First-principles data

Task: estimate the r2SCAN + SOC result for monoclinic SnZnCu2Te2Se2 (space group C2) (remark: The undoped crystal's own electrons and holes change the coefficient by 10 μV/K or more up to 10¹⁹ per cm³ at 300 K, up to 10²⁰ at 600 K and up to 10²⁰ at 900 K, and the second set's often at heavier doping and lower temperature too. Those values, of which some even have their sign reversed, hang on the gap, and on giving electrons and holes the same relaxation time. r2SCAN usually makes a gap too narrow. HSE06 gives these bands a gap of 0.50 eV).
Answer: undoped conductivity over relaxation time (best conducting, 300 K) 0.74 ×10¹⁸ per Ω m s, undoped conductivity over relaxation time (best conducting, 600 K) 3.0 ×10¹⁸ per Ω m s, undoped conductivity over relaxation time (best conducting, 900 K) 6.4 ×10¹⁸ per Ω m s, undoped conductivity over relaxation time (second, 300 K) 0.65 ×10¹⁸ per Ω m s, undoped conductivity over relaxation time (second, 600 K) 2.8 ×10¹⁸ per Ω m s and undoped conductivity over relaxation time (second, 900 K) 6.1 ×10¹⁸ per Ω m s

Q: What does r²SCAN give for monoclinic HfMgBi2O6 (space group P21/c)?
A: The highest phonon frequency is 659 cm-1, the mean phonon frequency is 288 cm-1, the Debye temperature of the mean phonon frequency is 552 K, the widest phonon gap is 35 cm-1, the zero point energy is 53.5 meV/atom and the isochoric specific heat at 298 K is 0.288 J/(g K).